| crystal | symmetry | system | functional | remark | result | measured |
|---|---|---|---|---|---|---|
| Ni₅AlSe₂ (nickel aluminum selenide) | I4/mmm | +1.5% isotropic strain within the (001) plane | r2SCAN+D3(BJ) | - | calculated E_gap 0.00 eV | - |
| Rb₂MoOCl₅ | I4mm | +1% isotropic strain within the (110) plane | DD-r2SCANH | - | largest local spin magnetic moment μ_spin 0.942 μB | - |
| CeCoAs₂ (cerium cobalt arsenide) | P4/nmm | - | PBEsol | - | magnetic moment per atom 0.13 μB/atom | - |
| Kr | Fm3̄m | external pressure of 3 GPa | r2SCAN+D4 | - | calculated lowest direct bandgap 8.369 eV | Kr (solid, Fm-3m) at ambient pressure: band gap = 11.61 eV |
| Sn₂VSe₅Te | P3m1 | - | LDA+SOC | - | mean density of states in a window of roughly ±0.2 eV centred on EF 0.526 states/eV per atom; largest local spin magnetic moment μ_spin 1.349 μB; magnitude of the largest atomic orbital magnetic moment 0.037 μB | - |
| Sc₂InS (scandium indium sulfide) | R3̄m | uniaxial strain ∥ [11̄00]: -1.5% | r2SCAN | - | mean density of states in a window of roughly ±0.2 eV centred on EF 0.487 states/eV per atom; average band velocity magnitude at EF 4.122 10⁵ m/s; energy relative to the unstrained structure 1.384 meV atom⁻¹; σ (uniaxial, tension positive) -1.502 GPa | - |
| CdSc₄Sb₄Se | R3m | - | r2SCAN | doubtful | conduction-band effective mass 0.42 m0 | - |
| SiGe₅O₁₂ | Cm | - | PBEsol | - | volume 14.6 Å3/atom | - |
| Sc₂Si₄O₁₁ | P1̄ | uniaxial strain ∥ [100]: +1.6%, transverse dimensions constant | r2SCAN+rVV10 | doubtful | directional harmonic mean hole mass ⟨1/mh*⟩⁻¹ 5.614 m0 | - |
| intermetallic La₄Zn₂Al | R3̄m | - | SG4 | - | ΔEf -0.18 eV per atom | - |
| Ta₂O₅ (tantalum oxide) | P1̄ | - | HSE06+D3 | - | crystallographic density Dx 7.665 g cm⁻³; mean nearest-neighbour distance 1.915 Å; a 3.811 Å; lattice constant b 5.309 Å; c 5.720 Å; mean Ta-site bond distance (CN = 4) 1.942 Å | Ta2O5 (phase not stated): density = 8.2 g/cm³ (printed as specific gravity) |
| PbSn₄Te₅ (lead tin telluride) | R3̄m | - | PBEsol | - | volume 31.6 Å3/atom | - |